With DFT (LDA), we obtain for Ba substituting for Ca (6-fold site) in Ca4IrO6 [R-3c] (1 in 16) (remark: doubtful: it includes the strain energy of another functional's geometry) a substitutional energy of 2.26 eV.
With DFT (PBEsol), we obtain for a Ga-on-Ge substitution (site 4 of 6) in monoclinic SnGe<sub>3</sub>Si [Cm] (on 1 of 18 sublattice sites) (remark: doubtful) a substitutional energy of 0.00 eV.
With DFT (r2SCAN), we obtain for a W-on-Cu substitution in stannite Cu<sub>2</sub>ZnGeSe<sub>4</sub> (on 1 of 8 sublattice sites) (remark: doubtful: a missing or small moment may come from starting with too little spin, or none) a substitutional energy of 3.31 eV.
Calculations on a Ni-on-Cr substitution in trigonal CrTiWN<sub>3</sub> [P3m1] (on 1 of 4 sublattice sites) with DFT (PBEsol) yield a substitutional energy of 2.09 eV.
With PET-OMat-S+D3(BJ) (machine-learned potential), we obtain for a Br-on-S substitution (site 2 of 4) in trigonal Hf<sub>3</sub>SnS<sub>4</sub>Se<sub>4</sub> [P3m1] (on 1 of 12 sublattice sites) a substitutional energy of 0.15 eV.
Calculations on an Ag-on-Ca substitution in tetragonal Sr<sub>3</sub>CaF<sub>8</sub> [I4/mmm] (on 1 of 4 sublattice sites) with N12 (remark: doubtful: it includes the strain energy of another functional's geometry) yield a substitutional energy of 9.33 eV.
With hybrid DFT (HSE06), we obtain for a Sn-on-Al substitution in Nb<sub>2</sub>AlC MAX phase [P6<sub>3</sub>/mmc] (on 1 of 8 sublattice sites) (remark: doubtful: it includes the strain energy of another functional's geometry) a substitutional energy of 0.42 eV.
Calculations on W substituting for Ni in NiSi2 [Fm-3m] (1 in 16) with SevenNet-0 (machine-learned potential) yield a substitutional energy of 1.10 eV.
With BEEF-vdW, we obtain for a Mg-on-Mn substitution (site 2 of 2) in rhombohedral CaMn<sub>2</sub>SnO<sub>6</sub> [R3] (on 1 of 8 sublattice sites) (remark: doubtful: it includes the strain energy of another functional's geometry) a substitutional energy of -2.44 eV.
Calculations on Fe substituting for Mn (site 1 of 2) in Mn3Ge [I4/mmm] (1 in 24) with DFT (PBEsol) yield a substitutional energy of 0.30 eV.
Calculations on As substituting for S (site 4 of 4) in Pb6SnS7 [Immm] (1 in 14) with DFT (r2SCAN) yield a substitutional energy of 1.37 eV.
Calculations on Ir substituting for Pt (next to 8 Cu and 4 Mo) in Mo3Pt2Cu3 [P-4m2] (1 in 8) with DFT (PBEsol) yield a substitutional energy of 0.45 eV.
With DFT (r2SCAN), we obtain for a Cr-on-Ta substitution in orthorhombic Ta<sub>2</sub>O<sub>5</sub> [Cmmm] (on 1 of 8 sublattice sites) a substitutional energy of 5.07 eV.
Calculations on a Sc-on-La substitution (next to 4 Ag, 6 La and 4 Zn) in tetragonal La<sub>4</sub>AgZn<sub>3</sub> [P4/mmm] (on 1 of 16 sublattice sites) with hybrid DFT (HSE06) yield a substitutional energy of 0.27 eV.
With DFT (r2SCAN), we obtain for a Zn-on-Au substitution (site 2 of 3) in orthorhombic La<sub>2</sub>Au<sub>4</sub>Ga<sub>3</sub>Al [C222] (on 1 of 12 sublattice sites) a substitutional energy of 0.33 eV.
With DFT (r2SCAN), we obtain for Br substituting for Se (site 4 of 4) in KLaGeSe4 [P21] (1 in 16) a substitutional energy of 0.46 eV.
With DFT (r2SCAN), we obtain for a Mg-on-Al substitution (site 9 of 9) in triclinic InAl<sub>9</sub>Sb<sub>10</sub> [P1] (on 1 of 18 sublattice sites) a substitutional energy of 0.39 eV.
Calculations on a Mg-on-Zn substitution in tetragonal Mn<sub>6</sub>ZnGeN<sub>2</sub> [P4/mmm] (on 1 of 4 sublattice sites) with DFT (r2SCAN) (remark: doubtful) yield a substitutional energy of 0.32 eV.
Calculations on a Pb-on-Sn substitution in orthorhombic Ca<sub>5</sub>Sn<sub>2</sub>Sb [Fmmm] (on 1 of 8 sublattice sites) with SevenNet-l3i5 (machine-learned potential) yield a substitutional energy of 0.44 eV.
Calculations on an Al-on-Si substitution in orthorhombic TiRuSi [Pnma] (on 1 of 8 sublattice sites) with r²SCAN+rVV10 (remark: doubtful: it includes the strain energy of another functional's geometry) yield a substitutional energy of 1.26 eV.
With r²SCAN+SOC, we obtain for a Sb-on-Nb substitution in tetragonal TiNbCN [I4<sub>1</sub>md] (on 1 of 8 sublattice sites) (remark: doubtful: it includes the strain energy of another functional's geometry) a substitutional energy of 6.52 eV.
Calculations on a Cl-on-S substitution (site 3 of 3) in rhombohedral Zn<sub>6</sub>S<sub>5</sub>Te [R3] (on 1 of 20 sublattice sites) with hybrid DFT (HSE06) yield a substitutional energy of 1.95 eV.
Calculations on a Sb-on-Ge substitution in tetragonal Zr<sub>4</sub>NiGe [I422] (on 1 of 4 sublattice sites) with hybrid DFT (HSE06) (remark: doubtful: it includes the strain energy of another functional's geometry) yield a substitutional energy of 0.22 eV.
With optB88-vdW, we obtain for S substituting for N in Mo3Pd2N [P4132] (1 in 4) (remark: doubtful: it includes the strain energy of another functional's geometry) a substitutional energy of 1.17 eV.